CO2 adsorbed on the N termination of epsilon-TaN(10-11) was studied in RPBE//rev-vdW-DF2 (remark: the same calculation in rev-vdW-DF2 missed its lab check), where its adsorption energy (negative if bound) equals -1.56 eV and its formation energy (against H2O(g), CH4(g) and H2(g)) equals 0.46 eV. Within transition-state theory on optB88-vdW//r2SCAN+rVV10, H2O adsorbed on a full inhibitor layer of 1,2,4-triazole (bound by triazole + OH* → C2H2N3* + H2O; 3.4 per nm²) on amorphous SiO2 with 4.1 OH/nm² (1.45 nm² cell) (remark: r2SCAN+rVV10 missed its lab check on layers' densities and losses; one patch of a glass that a learned potential made; the slab has a lower form) is found to have a Arrhenius activation energy of molecular desorption (250 °C) of 0.52 eV, a log10 of the rate constant of molecular desorption in s⁻¹ (150 °C) of 10.9, a log10 of the rate constant of molecular desorption in s⁻¹ (250 °C) of 12.1 and a log10 of the rate constant of molecular desorption in s⁻¹ (350 °C) of 12.9. Within rev-vdW-DF2 with HSE06 band edges, S on F's site in rhombohedral YOF in R-3m (with the pure elements as reservoirs) (remark: not checked against measurements) is found to have a formation energy with Fermi level in mid gap of 6.16 eV and a most stable charge with Fermi level in mid gap of -1 e. Within LDA, wurtzite AlN with Ca on 16.7% of the cation sites and Hf on 16.7% of the cation sites (stress-free, one quasi-random Al32Ca8Hf8N48 cell) is found to have a longitudinal sound speed along c at open circuit of 7.17 km/s. Within r²SCAN, an O atom (bonded to 4 Zn; 3.86 Å from the defect) at an O vacancy holding two H (charge 0; as two H on metals; the missing O was bonded to 1 Ga and 2 Zn; nearest metals Zn at 1.8 Å, Zn at 1.9 Å, Ga at 2.4 Å, Zn at 3.3 Å and Ga at 3.3 Å) in amorphous multicomponent oxide with In, Ga and Zn cations in a mole ratio of 1:1:4 (remark: such values missed their lab check; a learned potential made the glass; the sign means little, as η is near 1) is found to have a quadrupole coupling C_Q of ¹⁷O of 2.35 MHz and a field-gradient asymmetry η of 0.93. A Zn atom (bonded to 4 O; to 3 O without the defect; 2.80 Å from the defect) at interstitial H (charge -1; as a hydroxyl; nearest metals Zn at 2.4 Å, Zn at 2.5 Å, In at 2.7 Å, Zn at 2.8 Å and Zn at 3.3 Å) in amorphous multicomponent oxide with In, Ga and Zn cations in a mole ratio of 1:1:2 was studied in r²SCAN (remark: not checked against measurements; a learned potential made the glass; metals trap two of the electrons, and in HSE06 such forms are almost never as stable as charge +1; includes a lasting rearrangement of the glass; without the cell's charged background, about 0.2 eV higher per unit of positive charge; with the core hole its sign may differ), where its initial-state Zn 1s binding-energy shift (relative to its element's mean in the defect-free film) equals 0.08 eV and its initial-state Zn 1s binding-energy shift (relative to the same atom without the defect) equals -0.78 eV. H_i-F_O in beta-gallium sesquioxide in C2/m, monoclinic (in its lowest form at each charge) was studied in r²SCAN (remark: not checked against measurements), where its relaxation volume (charge 0) equals 7.0 Å³, its slope of the formation energy with tensile biaxial strain in the (001) plane (charge 0) equals -39 meV/% and its slope of the formation energy with tensile strain under uniaxial stress along [100] (charge 0) equals -30 meV/%. Within BEEF-vdW on rev-vdW-DF2 geometries, an ordered monolayer of the phosphonic acid C11H26NO3P (R-PO(OH)2 → RPO3H* + ½ H2, R = 11-aminoundecyl) on bare Ru(0001) (3.97 molecules per nm², 1 per cell) (remark: not checked against measurements) is found to have a reaction energy per molecule (from the uncoated surface and the gas, negative if favourable) of -2.27 eV and a work function of the uncoated surface of 5.23 eV. Within r2SCAN+rVV10, the Al(111)/w-Al0.67Sc0.33N(0001)/Al(111) capacitor in short circuit (8 cation planes thick, ordered alloy with zigzag chains of the rarer cation, fcc Al strained to fit the film, abrupt single-domain model, with 1/3 O added for each outermost cation at its top interface, polarized away from the top interface) (remark: not checked against measurements; an electrode reconstructed) is found to have an out-of-plane zero-field polarization of the structure in the film's middle (counted from the layered hexagonal structure) of 100.1 μC/cm², an electric displacement field in the film's middle of 97.5 μC/cm² and an out-of-plane strain in the film's middle (relative to the bulk at the same in-plane lattice) of -0.6 %. Ru_Ga in hexagonal gallium mononitride (charge +1, atom: Ga with 4 N at 1.93 to 1.98 Å, 3.2 Å from the defect) was studied in r²SCAN, where its Bader charge of Ga (ground state) equals 1.61 e and its change in the Bader charge of Ga (from the perfect crystal) equals 0.00 e. Within r2SCAN+rVV10, a (001)-oriented polar orthorhombic Hf0.5Zr0.5O2 film (space group Pca2_1) between two short-circuited NbN(110) electrodes (8 cation planes thick, ordered alloy, rock-salt NbN strained to fit the film, abrupt single-domain model, polarization counted from cubic fluorite, at the interface that the polarization points toward) (remark: not checked against measurements; the film reconstructed here) is found to have a distance from the film's outermost cations to the electrode's first plane of 2.18 Å, a buckling of the electrode's first plane of 0.53 Å, a Bader charge of the nearer half of the electrode of 0.30 e/nm², a mean Bader charge of the film's outermost O of -1.34 e and a greatest height of the film's O beyond its outermost cations of 0.96 Å. Within r2SCAN ΔSCF, Na_Zn in wurtzite zinc monoxide (charge -1, atom: Zn with 4 O at 1.91 to 1.99 Å, 3.2 Å from the defect) (remark: such values missed their lab check, which had only other elements) is found to have a core-level Zn 2p binding-energy shift (relative to the perfect crystal) of -0.53 eV, an initial-state part of the Zn 2p shift (relative to the perfect crystal) of -0.51 eV and a final-state (screening) part of the Zn 2p shift (relative to the perfect crystal) of -0.02 eV. Within harmonic transition-state theory on RPBE//rev-vdW-DF2, the surface reaction CH3N(CH3)CH2CHN(CH3)CH3* + O* ⟶ CH3N(CH3)CHCHN(CH3)CH3* + OH* on the Co(0001) slab is found to have a log10 of the forward rate constant in s⁻¹ (200 °C, per site at unit coverages) of 0.7, a log10 of the forward rate constant in s⁻¹ (300 °C, per site at unit coverages) of 2.9, a log10 of the forward rate constant in s⁻¹ (400 °C, per site at unit coverages) of 4.5 and a log10 of the backward rate constant in s⁻¹ (300 °C, per site at unit coverages) of 3.6. Within LAK on r2SCAN geometries, an In atom (neighbours O at 2.07, 2.10, 2.11, 2.12 and 2.24 Å; nearest metal Ga at 2.84 Å; 5.09 Å from the defect) at an O vacancy (charge +1; the missing O was bonded to 1 In and 2 Ga; nearest metals In at 1.8 Å, Ga at 1.8 Å, Ga at 2.8 Å, Ga at 3.2 Å and Zn at 3.6 Å) in low-density amorphous InGaZnO4 (4.75 g/cm³) (remark: not checked against measurements; a learned potential made the glass; the isotropic part lacks core polarization; this form is never the stable one in HSE06) is found to have an isotropic ¹¹⁵In hyperfine coupling of 201 MHz, a principal ¹¹⁵In hyperfine value (smallest in size) of 195 MHz, a principal ¹¹⁵In hyperfine value (middle in size) of 195 MHz and a principal ¹¹⁵In hyperfine value (largest in size) of 214 MHz. An O atom (bonded to 2 In and 2 Zn; 3.84 Å from the defect) at an O vacancy holding one H (charge -1; as H on metal; the missing O was bonded to 2 In and 1 Zn; nearest metals In at 1.7 Å, In at 2.1 Å, Zn at 2.1 Å, In at 3.4 Å and In at 3.5 Å) in amorphous multicomponent oxide with In, Ga and Zn cations in a mole ratio of 4:2:3 was studied in r²SCAN (remark: not checked against measurements; a learned potential made the glass; metals trap two of the electrons, and in HSE06 such forms are almost never as stable as charge +1; without the cell's charged background, about 0.2 eV higher per unit of positive charge; with the core hole its sign may differ), where its initial-state O 1s binding-energy shift (relative to its element's mean in the defect-free film) equals -0.19 eV and its initial-state O 1s binding-energy shift (relative to the same atom without the defect) equals -0.35 eV. Within RPBE//PBE0-D3(BJ), the gas-phase reaction AlH2Cl → AlHCl + H (remark: not checked against measurements) is found to have a reaction enthalpy at 298 K of 319.7 kJ/mol.